DFT results

GGA-PBEsol run on stannite copper cadmium tin selenide [I-42m], -1.6% equibiaxial strain in (001) finished: out-of-plane strain normal to (001) = 2.155 %
r2SCAN+D3(BJ) run on MgSn5O6 [P4mm], +0.75% biaxial strain in the (001) plane finished: out-of-plane strain normal to (001) = -0.665 %
GGA-PBEsol run on Cd4HgTe5 [I-4], +2% equibiaxial strain in (001) finished: out-of-plane strain normal to (001) = -2.761 %
GGA-PBE run on CuBiOTe [P4/nmm], -1% equibiaxial strain in (001) finished: out-of-plane strain normal to (001) = 1.080 %
GGA-PBEsol run on Hf4NbN5 [I4/mmm], +1.5% equibiaxial strain in (001) finished: out-of-plane strain normal to (001) = -0.580 %
rev-vdW-DF2 run on PtZnO2 [P4/nmm], -2.25% equibiaxial strain in (001) finished: out-of-plane strain normal to (001) = 1.858 %
GGA-PBE run on anti-K2NiF4-type Sr4P2O, +4.5% equibiaxial strain in (001) finished: out-of-plane strain normal to (001) = -2.186 %
GGA-PBEsol run on TiMoRh3Co3 [P4mm], +1.6% biaxial strain in the (001) plane finished: out-of-plane strain normal to (001) = -1.537 %
GGA-PBEsol run on anatase hafnium dioxide, +1% equibiaxial strain in (001) finished: out-of-plane strain normal to (001) = -1.225 %
GGA-PBEsol run on AlAsO4 (aluminium arsenate) [I-4], -0.8% equibiaxial strain in (001) finished: out-of-plane strain normal to (001) = 0.584 %
GGA-PBEsol run on CoFe3 [P4/mmm], -1.5% equibiaxial strain in (001) finished: out-of-plane strain normal to (001) = 1.784 %
GGA-PBE run on PtAl2 (platinum dialuminide) [I4/mmm], -1% equibiaxial strain in (001) finished: out-of-plane strain normal to (001) = 0.528 %
GGA-PBE run on SrRuO3 [I4/mcm], +2% biaxial strain in the (001) plane finished: out-of-plane strain normal to (001) = -1.519 %
GGA-PBEsol run on kesterite-type copper nickel tin sulfide, -1.5% equibiaxial strain in (001) finished: out-of-plane strain normal to (001) = 2.085 %
GGA-PBEsol run on BAlN2 [P-4m2], -0.5% biaxial strain in the (001) plane finished: out-of-plane strain normal to (001) = 0.334 %
GGA-PBE run on HfCoGa5 [P4/mmm], +1% biaxial strain in the (001) plane finished: out-of-plane strain normal to (001) = -0.709 %